Calculated properties

At the DFT (r2SCAN) level, K₂HfTeO₆ (space group Fm3̄m) (uniaxial [001] strain of -2.4%) shows an E_strain of 9.232 meV per atom and a uniaxial stress (tension positive) of -9.964 GPa.

According to DFT (r2SCAN), SiGe (space group Imm2) (-0.8% biaxial strain in the (001) plane) has an E_strain of 1.595 meV per atom and a mean in-plane stress (negative in compression) of -1.333 GPa.

According to rVV10, YTeBr (space group Pmmn) (+1% biaxial strain in the (001) plane) has an E_strain of 1.814 meV per atom and a mean in-plane stress (negative in compression) of 0.814 GPa.

At the MACE-MPA-0 (machine-learned potential) level, cesium sodium indium iodide (Cs₂NaInI₄) (space group P2/m) (biaxial ε_∥ = +1%, (001) plane) shows an E_strain of 0.453 meV per atom and a mean in-plane stress (negative in compression) of 0.144 GPa.

According to PET-OMAD-S+D3(BJ) (machine-learned potential), calcium thioaluminate (CaAl₂S₄) (space group R3̄m) ([11̄00]–[0001] shear strain: +4.5%) has an E_strain of 1.953 meV per atom and a σ_shear of 0.673 GPa.

According to DFT (PBEsol), BaAg₂SnS₂Se₂ (space group C2) (biaxial ε_∥ = +1%, (001) plane) has an E_strain of 0.784 meV per atom and a mean in-plane stress (negative in compression) of 0.482 GPa.

According to PET-OMat-S (machine-learned potential), tetragonal strontium hafnate (biaxial ε_∥ = +0.75%, (110) plane) has an E_strain of 1.762 meV per atom and a mean in-plane stress (negative in compression) of 2.673 GPa.

According to rVV10, titanium tin sulfide (TiSnS₄) (space group P3m1) (biaxial ε_∥ = -2%, (0001) plane) has an E_strain of 8.617 meV per atom and a mean in-plane stress (negative in compression) of -3.258 GPa.